{"formula": "reaction AlH(CH3)2* → AlH(CH3)* + CH3* on Al-terminated RuAl(100) precovered with 3.1 (Cp) per nm²", "case": "A = 1.61 nm²", "xc": "harmonic transition-state theory on rev-vdW-DF2", "remark": "this method missed its lab check on clean surfaces' barriers; no saddle, and the path may rise further", "log10 of the reverse reaction rate per site in s⁻¹ at unit coverages and 300 °C": 6.9}
{"formula": "reaction Ru(cymene)(chd)* → Ru(chd)* + cymene* on Ru(10-15)", "case": "chd: 1,3-cyclohexadiene, cymene: p-cymene", "xc": "harmonic transition-state theory on r2SCAN+rVV10//rev-vdW-DF2", "remark": "the same calculation in rev-vdW-DF2 missed its lab check on barriers; the barrier may be too low, as DFT didn't follow the whole path", "log10 of the reverse reaction rate per site in s⁻¹ at unit coverages and 300 °C": 0.9}
{"formula": "Mo(PF3)6* → Mo(PF3)5* + PF3* on Mo(110) precovered with 6.8 O atoms/nm²", "case": "A = 1.75 nm²", "xc": "harmonic transition-state theory on r2SCAN+rVV10//rev-vdW-DF2", "remark": "the same calculation in rev-vdW-DF2 missed its lab check on clean surfaces' barriers; a bond is so stretched that an adsorbate may be little more than its pieces", "log10 of the reverse reaction rate per site in s⁻¹ at unit coverages and 300 °C": -11.2}
{"formula": "decomposition of surface-bound IrH(PF3)4 to surface-bound Ir(PF3)4 and H on Ir(111) with 5.0 coadsorbed P atoms per nm²", "case": "A = 1.61 nm²", "xc": "harmonic transition-state theory on RPBE//rev-vdW-DF2", "log10 of the reverse reaction rate per site in s⁻¹ at unit coverages and 300 °C": 3.5, "log10 of the reactive uptake coefficient per gas-surface collision at T = 300 °C": -22.0}
{"formula": "surface decomposition of AlHI2* to AlI2* + H* on the Al termination of NiAl(100)", "xc": "harmonic transition-state theory on RPBE//rev-vdW-DF2", "remark": "an adsorbate has partly split", "log10 of the reverse reaction rate per site in s⁻¹ at unit coverages and 300 °C": 10.1}
{"formula": "reaction NiCp(NO)* → Ni(cyclo[CCHCHCHCH])(NO)* + H* on Ni/Si-terminated NiSi(010) (axes b < a < c)", "xc": "harmonic transition-state theory on r2SCAN+rVV10//rev-vdW-DF2", "remark": "the same calculation in rev-vdW-DF2 missed its lab check on barriers; an adsorbate's ring lies on the surface, and has nearly left its metal", "log10 of the reverse reaction rate per site in s⁻¹ at unit coverages and 300 °C": -1.5}
{"formula": "decomposition of surface-bound CH3CH2OH to surface-bound CH3CHOH and H on Rh(111) with 9.9 coadsorbed F atoms per nm²", "case": "A = 1.01 nm²", "xc": "harmonic transition-state theory on optB88-vdW//rev-vdW-DF2", "remark": "the same calculation in rev-vdW-DF2 missed its lab check on clean surfaces' barriers; includes a transfer of charge that depends on the cell, and is probably overstated", "log10 of the reverse reaction rate per site in s⁻¹ at unit coverages and 300 °C": 0.3}
{"formula": "reaction H2* → 2 H* on Ni-terminated δ-Ni2Si(100) (axes b < a < c) precovered with 13.4 Si per nm²", "case": "A = 1.05 nm²", "xc": "harmonic transition-state theory on optB88-vdW//rev-vdW-DF2", "remark": "the same calculation in rev-vdW-DF2 missed its lab check on clean surfaces' barriers; the surface itself rearranges", "log10 of the reverse reaction rate per site in s⁻¹ at unit coverages and 300 °C": -3.6}
{"formula": "the reaction SiH2I2* → SiHI2* + H* on Co/Si-terminated CoSi(100) precovered with 0.6 iPr-dad per nm²", "case": "1.56 nm² cell, iPr-dad: 1,4-diisopropyl-1,4-diazabutadiene", "xc": "harmonic transition-state theory on rev-vdW-DF2", "remark": "this method missed its lab check on clean surfaces' barriers; an adsorbed state may be short-lived", "log10 of the reverse reaction rate per site in s⁻¹ at unit coverages and 300 °C": 7.6}
{"formula": "the reaction HI* → H* + I* on Al/Rh-terminated RhAl(110) precovered with 7.9 P per nm²", "case": "1.01 nm² cell", "xc": "harmonic transition-state theory on rev-vdW-DF2", "remark": "this method missed its lab check on clean surfaces' barriers; the surface itself rearranges; the layer rearranges into a lower form than its reference; the layer has a lower arrangement that the search missed; the search may have missed a lower arrangement of the layer; the products may have a lower form, or attract; no saddle, as the path falls straight to the products; may be too fast, as any rise to the separated fragments isn't counted; a reactant or product has no intact minimum", "log10 of the reverse reaction rate per site in s⁻¹ at unit coverages and 300 °C": 9.4}
{"formula": "reaction Hf(cyclo[CCHCHCHCH])(CH3)2(Cp)* → Hf(CH3)2(Cp)* + cyclo[CCHCHCHCH]* on Si-terminated HfSi(210) (axes b < c < a)", "xc": "harmonic transition-state theory on RPBE//rev-vdW-DF2", "log10 of the reverse reaction rate per site in s⁻¹ at unit coverages and 300 °C": 0.5}
{"formula": "reaction H2* → 2 H* on Al-terminated Al3Ta(110) precovered with 15.8 Ta per nm²", "case": "A = 1.4 nm²", "xc": "harmonic transition-state theory on optB88-vdW//rev-vdW-DF2", "remark": "the same calculation in rev-vdW-DF2 missed its lab check on clean surfaces' barriers", "log10 of the reverse reaction rate per site in s⁻¹ at unit coverages and 300 °C": -2.8, "log10 of the reactive uptake coefficient per gas-surface collision at T = 300 °C": 0.0}
{"formula": "*N2H4 + *Br → *NH2NH + *HBr over Mo/N-terminated β-phase Mo2N(001)", "xc": "harmonic transition-state theory on rev-vdW-DF2", "remark": "this method missed its lab check on barriers; no saddle, and the path may rise further", "log10 of the reverse reaction rate per site in s⁻¹ at unit coverages and 300 °C": 11.4}
{"formula": "dissociation of adsorbed Si3H8 into adsorbed SiH3SiH2 and SiH3 on the Si-terminated (111) surface of C54 TiSi2 carrying 4.4 CH3CH(CH3)O per nm²", "case": "A = 1.36 nm²", "xc": "harmonic transition-state theory on rev-vdW-DF2", "remark": "this method missed its lab check on clean surfaces' barriers; the surface itself rearranges; the layer rearranges into a higher form than its reference, and a lower one may exist; an adsorbed state may be short-lived; the layer has a lower arrangement that the search missed; the saddle has no imaginary mode on a rigid slab; counts from the reactant's rearranged layer; the top may be too high, as its layer is in a higher form than the reactant's; the search may have missed a lower arrangement of the layer", "log10 of the reverse reaction rate per site in s⁻¹ at unit coverages and 300 °C": 1.0}
{"formula": "the reaction WF6* + Si(CH3)3* → WF5* + SiF(CH3)3* on W(110)", "xc": "harmonic transition-state theory on RPBE//rev-vdW-DF2", "remark": "the path may rise further; a lower path, on which other bonds change too, may exist; only an estimate, as no saddle converged; further bonds break past the saddle", "log10 of the reverse reaction rate per site in s⁻¹ at unit coverages and 300 °C": -8.5}
{"formula": "H loss from SiH2I2* to give SiHI2* and H* on the Si-terminated (111) facet of CoSi2 already carrying 5.4 Co adatoms per nm²", "case": "A = 1.12 nm²", "xc": "harmonic transition-state theory on rev-vdW-DF2", "remark": "this method missed its lab check on clean surfaces' barriers; no saddle was found on the path", "log10 of the reverse reaction rate per site in s⁻¹ at unit coverages and 300 °C": 7.1, "log10 of the reactive uptake coefficient per gas-surface collision at T = 300 °C": 0.0}
{"formula": "reaction SiH4* → SiH3* + H* on Si-terminated PtSi(011) (axes b < a < c) precovered with 6.3 Cl per nm²", "case": "A = 1.58 nm²", "xc": "harmonic transition-state theory on RPBE//rev-vdW-DF2", "remark": "the surface itself rearranges", "log10 of the reverse reaction rate per site in s⁻¹ at unit coverages and 300 °C": 8.4, "log10 of the reactive sticking coefficient at 300 °C, neglecting site blocking by the layer": -13.3}
{"formula": "surface reaction AlH(CH3)2I* + Cu* → Al(CH3)2I* + CuH* on θ-CuAl2(101) with a mixed Al/Cu surface termination", "xc": "harmonic transition-state theory on rev-vdW-DF2", "remark": "this method missed its lab check on barriers; an adsorbate has partly split; further bonds break past the saddle", "log10 of the reverse reaction rate per site in s⁻¹ at unit coverages and 300 °C": 11.2}
{"formula": "H loss from SiH2Cl2* to give SiHCl2* and H* on the Si-terminated (10-12) facet of TaSi2 already carrying 7.9 Br adatoms per nm²", "case": "A = 1.53 nm²", "xc": "harmonic transition-state theory on rev-vdW-DF2", "remark": "this method missed its lab check on clean surfaces' barriers; the surface itself rearranges; the layer rearranges into a higher form than its reference, and a lower one may exist; the layer has a lower arrangement that the search missed; may include a further rebuilding of the surface; the barrier may be far too high, as the top wasn't joined to the reactant; no saddle, as the path falls straight to the products", "log10 of the reverse reaction rate per site in s⁻¹ at unit coverages and 300 °C": 3.6}
{"formula": "surface reaction SiHF3_ads → SiHF2_ads + F_ads on single-crystal Pt(111)", "xc": "harmonic transition-state theory on RPBE//rev-vdW-DF2", "remark": "it probably has a faster way to split; DFT didn't follow the whole path", "log10 of the reverse reaction rate per site in s⁻¹ at unit coverages and 300 °C": 11.0, "log10 of the reactive uptake coefficient per gas-surface collision at T = 300 °C": -17.9}
{"formula": "reaction CH4* → CH3* + H* on Si-terminated IrSi(011) (axes b < a < c) precovered with 10.2 F per nm²", "case": "A = 1.57 nm²", "xc": "harmonic transition-state theory on optB88-vdW//rev-vdW-DF2", "remark": "the same calculation in rev-vdW-DF2 missed its lab check on clean surfaces' barriers; the surface itself rearranges; the layer rearranges into a lower form than its reference; an adsorbed state may be short-lived; the layer has a lower arrangement that the search missed; the search may have missed a lower arrangement of the layer; may include a further rebuilding of the surface; the products may have a lower form, or attract; may be too fast, as any rise to the separated fragments isn't counted; a reactant or product has no intact minimum", "log10 of the reverse reaction rate per site in s⁻¹ at unit coverages and 300 °C": 10.4}
{"formula": "bond scission step AlCl2* → AlCl* + Cl* on the Al/Co-terminated (110) facet of CoAl at an initial coverage of 5.5 P* per nm²", "case": "A = 0.91 nm²", "xc": "harmonic transition-state theory on rev-vdW-DF2", "remark": "this method missed its lab check on clean surfaces' barriers; the saddle has no imaginary mode on a rigid slab; the surface itself rearranges", "log10 of the reverse reaction rate per site in s⁻¹ at unit coverages and 300 °C": 10.8}
{"formula": "the reaction CCCHCHCC* → CHCHCC* + C2* on Si/Ti-terminated Ti5Si3(0001)", "xc": "harmonic transition-state theory on RPBE//rev-vdW-DF2", "remark": "the program warned about an electronic state; an adsorbed atom has sunk below the surface", "log10 of the reverse reaction rate per site in s⁻¹ at unit coverages and 300 °C": -12.1}
{"formula": "step SiI2N(CH3)2* → N(CH3)2* + SiI2* on the tetragonal polymorph of MoSi2, (110) facet, Mo/Si-terminated", "xc": "harmonic transition-state theory on RPBE//rev-vdW-DF2", "remark": "the barrier may be far too high, as the path may not begin at the reactant's lowest pose", "log10 of the reverse reaction rate per site in s⁻¹ at unit coverages and 300 °C": 4.9}
{"formula": "reaction Sc(CH3)Cp2* → ScCp2* + CH3* on Al/Sc-terminated Al3Sc(111)", "xc": "harmonic transition-state theory on RPBE//rev-vdW-DF2", "log10 of the reverse reaction rate per site in s⁻¹ at unit coverages and 300 °C": 8.5}
{"formula": "the reaction Si3H8* → SiH3SiHSiH3* + H* on Ru/Si-terminated CsCl-type RuSi(110) precovered with 6.2 CO per nm²", "case": "0.97 nm² cell", "xc": "harmonic transition-state theory on r2SCAN+rVV10//rev-vdW-DF2", "remark": "the same calculation in rev-vdW-DF2 missed its lab check on clean surfaces' barriers; an adsorbed state may be short-lived; the barrier may be too high, as the path starts above the reactants' lowest state", "log10 of the reverse reaction rate per site in s⁻¹ at unit coverages and 300 °C": 3.4}
{"formula": "SiH2Cl2* → SiHCl2* + H* on the Si-terminated NbSi2(10-12) surface with 7.8 CH3O/nm² preadsorbed", "case": "A = 1.53 nm²", "xc": "harmonic transition-state theory on r2SCAN+rVV10//rev-vdW-DF2", "remark": "the same calculation in rev-vdW-DF2 missed its lab check on clean surfaces' barriers; the surface itself rearranges; the saddle has no imaginary mode on a rigid slab; the layer rearranges into a higher form than its reference, and a lower one may exist", "log10 of the reverse reaction rate per site in s⁻¹ at unit coverages and 300 °C": 5.7}
{"formula": "Ta(CH3)3(NH2)Cl2(ads) → Ta(CH3)3(NH)Cl2(ads) + H(ads) on ε-TaN(10-11) (N termination)", "xc": "harmonic transition-state theory on r2SCAN+rVV10//rev-vdW-DF2", "remark": "the same calculation in rev-vdW-DF2 missed its lab check on barriers", "log10 of the reverse reaction rate per site in s⁻¹ at unit coverages and 300 °C": -17.9}